(110) surface of silicon with every outermost atom terminated by a single hydrogen atom, etch step F2(g) → F (on a further H) + F (on the site's own Si), with the surface's Si-Si (the named bond) and Si-H parted, which frees HF, with the surface's Si-Si formed (the first reaction of F2 near the Si-Si back bond of (*Si)(*SiH)2SiF), simulation cell of 1.25 nm² by r²SCAN+rVV10 → change Δp in the outward component of the cell's electric dipole moment from the starting surface to the final state with products adsorbed -0.14 e Å
β-Si3N4(0001) with 6.0 NH2 and 6.0 NH per nm², etch step (*N)2(*NH)SnF + HCl(g) → (*N)2SnClF···*NH2 (HCl adding across the Sn-N back bond (to *NH); Sn in place of the reacting Si atom), 1.50 nm² cell by r²SCAN+rVV10 → post-reaction outward dipole of the simulation cell minus that of the pre-reaction surface (any gas-phase product excluded) -0.32 e Å
2×1-reconstructed Si(001) with all other surface sites terminated by H, reaction GeCl3* + H* → GeCl2* + HCl(g) (elimination from an adsorbed fragment; the group's Cl leaves with the other site's H) at neighbouring atoms of two dimers in one row (Ge-GeCl3 and Ge-H), in-plane supercell area of 2.36 nm² by r²SCAN+rVV10 (remark: the path's product lies well above the lowest) → post-step minus pre-step surface dipole moment per cell (outward positive, any released gas excluded) 0.05 e Å
(110)-oriented GaP surface, otherwise free of adsorbates, reaction Ga(CH3)2* → GaCH3* + CH3* (decomposition of an adsorbed fragment; the group's CH3 moves to a surface Ga atom that is bonded to its site, and its Ga atom bonds to a surface Ga atom that is bonded to its site) at two bonded surface atoms (Ga-CH3 and P-Ga(CH3)2), in-plane supercell area of 1.25 nm² by r²SCAN+rVV10 → change in outward electric dipole moment per cell on forming the activated complex from the unreacted surface 0.09 e Å, surface-normal dipole change per cell (outward positive), from the surface before the step to the adsorbed products -0.01 e Å
bare Cu₂O(111) slab, etch step *Cu + *OH + HCl(g) → *Cu-Cl + H2O(g) (HCl turning OH into H2O; once the site has reacted with 1 HCl), simulation cell of 1.24 nm² by r²SCAN+rVV10 (remark: other bonds change too; the saddle covers only a later part of the step; the surface is metastable, as it has a lower form) → change Δp in the outward component of the cell's electric dipole moment from the starting surface to the activated complex 0.24 e Å
bare InP(110) slab, etch step *In + *PH2 + HF(g) → *In-F + PH3(g) (HF turning PH2 into PH3; once the site has reacted with 2 HF), simulation cell of 1.47 nm² by r²SCAN+rVV10 → post-reaction outward dipole of the simulation cell minus that of the pre-reaction surface (any gas-phase product excluded) -0.29 e Å
a-SiO₂ (4.1 F/nm²), etch step (*O)SiF3 + HF(g) + HF(g) → *OH + HF(g) + SiF4(g) (HF breaking the last Si-O back bond, with a second HF as the proton's relay; once the site has reacted with 2 HF), reaction site: Si, initial bonds to F: 1.56, 1.57 and 1.57 Å, to O: 1.60 Å, bond broken: 1.60 Å, cell area: 1.45 nm² by r²SCAN+rVV10 (remark: one patch of a glass that a learned potential made; one site of one small amorphous model; the surface is metastable, as it has a lower form) → change Δp in the outward component of the cell's electric dipole moment from the starting surface to the activated complex 0.16 e Å, post-reaction outward dipole of the simulation cell minus that of the pre-reaction surface (any gas-phase product excluded) 0.17 e Å
bare GaAs(110) slab, etch step PF3(g) → F (on 1 Ga) + PF2 (on 1 As) (PF3 breaking its P-F bond), simulation cell of 1.35 nm² by r²SCAN+rVV10 → change Δp in the outward component of the cell's electric dipole moment from the starting surface to the activated complex -0.23 e Å, change Δp in the outward component of the cell's electric dipole moment from the starting surface to the final state with products adsorbed -0.11 e Å
amorphous Ta2O5 with 4.7 OH per nm², etch step *Ta + *OH + HF(g) → *Ta-F + H2O(g) (HF turning OH into H2O), at a site with one Ta that starts bonded to O at 1.90, O at 1.90, O at 1.90, O at 2.04, O at 2.09 and O at 2.10 Å, 1.27 nm² cell by r²SCAN+rVV10 (remark: one patch of a glass that a learned potential made; the saddle covers only a later part of the step; the surface is metastable, as it has a lower form) → change Δp in the outward component of the cell's electric dipole moment from the starting surface to the activated complex -0.23 e Å
bare In₀.₅Ga₀.₅As(110) slab, etch step *AsH2 + *AsH → *As + AsH3(g) (AsH3 forming from AsH2 and a neighbouring AsH; once the site has reacted with 3 HCl), simulation cell of 1.46 nm² by r²SCAN+rVV10 (remark: other bonds change too; the alloy is an ordered stand-in; the product's form varies between like surfaces) → post-reaction outward dipole of the simulation cell minus that of the pre-reaction surface (any gas-phase product excluded) -0.08 e Å
Ge(100)-2×1 with the dangling bond of every dimer atom saturated by one I, etch step (*Ge)2(*GeI)GeI + I2(g) → (*Ge)(*GeI)GeI2 + *GeI (I2 breaking the Ge-Ge back bond), simulation cell of 1.28 nm² by r²SCAN+rVV10 → change Δp in the outward component of the cell's electric dipole moment from the starting surface to the final state with products adsorbed 0.02 e Å